First-principles data

## dissociation of adsorbed CH3OH into adsorbed CH2OH and H on F-precovered Ir(111) (13.6 F atoms per nm²), 1.03 nm² cell
r²SCAN+rVV10//rev-vdW-DF2 results
remark: not checked against measurements
reaction energy E_rxn, non-interacting separate adsorbates: -0.06 eV

## gaseous CH2=CMeCOOMe, name: methyl methacrylate
ωB97X-D3(BJ) results
smallest carbon-hydrogen bond distance: 1.092 angstrom
longest C-H bond: 1.101 angstrom
smallest carbon-oxygen bond distance: 1.210 angstrom
longest C-O bond: 1.431 angstrom
shortest C–C bond length: 1.338 angstrom
d_max(C–C bond): 1.505 angstrom

## [Ru(C5H10NO2S)(H2O)3]²⁺ in aqueous solution, octahedral, doublet, ligand bound by 1 amine N, 1 carboxyl O and 1 thioether S; ligand, in any protonation state: L-methioninate
ωB97M-V/SMD//B3LYP-D4 with no outer waters results
Ru–O(carboxy) WBI: 0.56
Ru–N(amine) Wiberg bond index: 0.48
Wiberg bond order from Ru to the ligand's thioether S: 0.63
smallest Ru–O(water) Wiberg bond index (WBI): 0.27
max Wiberg BO for Ru–aqua bonds: 0.33

## α-alumina in R-3c, Hg_Al, in its lowest form at each charge
HSE06 results
remark: not checked against measurements
(0/+1) level relative to the valence band maximum: 1.60 eV
pressure dependence of the (+1/0) level above EV, d(ET − EV)/dP: 6 meV/GPa
pressure coefficient of the energy separation from the (+1/0) level up to the CBM: 46 meV/GPa

## layered hexagonal ZnO doped with 25 cat% Mg, held flat, stress-free, one quasi-random Zn36Mg12O48 cell
LDA results
remark: the same calculation in HSE06 missed its lab check
calculated band gap (counting any defect levels): 1.4 eV

## amorphous InGaZnO4, O atom (bonded to 2 In and 2 Zn at 1.98 to 2.23 Å), defect-free, quenched sample 6
LAK on r²SCAN geometries results
remark: such values missed their lab check; a learned potential made the glass
NQCC C_Q for ¹⁷O: -1.67 MHz

## CH3C adlayer on the Si-terminated PtSi(011) surface (axes b < a < c), 1.58 nm² cell
RPBE//rev-vdW-DF2 results
remark: not checked against measurements; the surface itself rearranges; at best metastable in rev-vdW-DF2; lies above a mixture of thinner and denser layers in rev-vdW-DF2; may be far too high, as forms that rebuild the surface were set aside
ΔEf per adsorbate at 6.3 nm^-2 vs. CH4(g) and H2(g), mean: 3.18 eV

## rutile TiO2 with 2 Ga_Ti and 2 Li_i per 8-f.u. cell, lowest arrangement found, stress-free, space group C2, the ideal rutile cell's axes a ≤ b
LDA results
remark: the same calculation in PBEsol on the r2SCAN+rVV10 structure missed its lab check; functionals give different forms of the rutile cell
high-frequency dielectric constant along a: 5.84
ε∞ along b: 5.92
c-axis electronic dielectric constant: 6.88

## gas-phase dissociative electron attachment e⁻ + 1-C4F8 → CF3CFCFCF2⁻ + F, parent molecule: octafluoro-1-butene
PBE0-D3(BJ)//ωB97X-D3(BJ) results
remark: not checked against measurements
minimum energy thermochemically required for the reaction at 0 K: 2.39 eV

## orthorhombic CaPdSn in Pnma, axes b < a < c
r2SCAN results
a: 7.362 angstrom
b: 4.637 angstrom
lattice constant c: 7.967 angstrom

## rhombohedral Y3Pd2 in R-3, r2SCAN structure
LAK + Boltzmann transport with a constant mean free path results
remark: the same calculation in r2SCAN missed its lab check; a lower, magnetic state may exist
ordinary Hall coefficient R0 at 295 K in a weak field parallel to a (negative for electron-like carriers): 0.148 ×10⁻¹⁰ m³/C
RH (ordinary, B → 0, B ∥ c, T = 295 K, negative if electron-like): -2.07 ×10⁻¹⁰ m³/C
ordinary RH at 295 K (low-field limit, directional average, negative if electron-like): -0.592 ×10⁻¹⁰ m³/C

## interstitial H near the interface of SiO2 on Si0.75Ge0.25(001) strained to Si, 2.0 Å into the amorphous SiO2 from interface 2, bonded to 1 O at charge +1, bonded to 1 H at charge -1
r2SCAN results
remark: one site in one model; a metastable level in HSE06; the defect moves or rebonds away from this site; its depth differs with its charge; the same calculation in HSE06 missed its lab check
thermodynamic charge transition level ε(0/-1) referenced to the Si0.75Ge0.25 valence band maximum: 0.34 eV

## ligand detachment step on Mo(321) (Mo((CH3)3CN)(N(CH3)2)* → (CH3)3CN* + Mo(N(CH3)2)*)
harmonic transition-state theory on r²SCAN+rVV10//rev-vdW-DF2 results
remark: the same calculation in rev-vdW-DF2 missed its lab check on barriers; a ligand is bound by another atom than usual
log10 of the rate constant of the forward reaction in s⁻¹ at 200 °C: 4.7
log10 of the rate constant of the forward reaction in s⁻¹ at 300 °C: 6.2
log10 of the rate constant of the forward reaction in s⁻¹ at 400 °C: 7.2

## non-crystalline HfO2 carrying 6.7 OH per nm² of surface, surface O atom (bonded to 3 Hf; 3.9 Å below the adsorbate-free surface's top heavy atom) beside intact adsorbed Zr(NMe2)4, coverage 0.84 per nm²
r²SCAN ΔSCF on r²SCAN+rVV10 geometries results
remark: its lab check passed, but had no case like this; one small patch, and a learned potential made the glass; at best metastable, as a reacted form is lower; a bond of the surface opens
O 1s binding energy (referenced to the vacuum level of the adsorbate-free surface, calibrated to one measured line): 534.25 eV
O 1s core-level shift with respect to the substrate line: -0.09 eV
initial-state part of BE(O 1s) − BE(substrate O 1s): -0.14 eV
final-state (screening) contribution to the O 1s binding energy shift from the substrate line: 0.05 eV

## wurtzite ZnO in P63mc, In on Zn's site, charge +1
r2SCAN results
mean QTAIM charge q(O) of 4 atoms 2.1 Å from the centre of the defect: -1.26 e
Q_O (Bader, single atom at r = 3.1 Å from the defect centre): -1.28 e
mean QTAIM charge q(Zn) of 10 atoms 3.3 Å from the centre of the defect: 1.27 e

## gas-phase protolysis CuCl + (CH3)2NNH2 → Cu(CH3N(CH3)NH) + HCl
collision-limit rate theory on CCSD(T)//ωB97X-D3(BJ) results
remark: the same calculation in ωB97M-V missed its lab check on rates; no saddle was found, and the real rate may be far lower; the pair may be trapped as a complex
upper bound on log10 k_HPL at 100 °C (k in cm³/molecule/s): -24.6
upper bound on log10 k_HPL at 200 °C (k in cm³/molecule/s): -21.4
upper bound on log10 k_HPL at 300 °C (k in cm³/molecule/s): -19.4
upper bound on log10 k_HPL at 400 °C (k in cm³/molecule/s): -17.9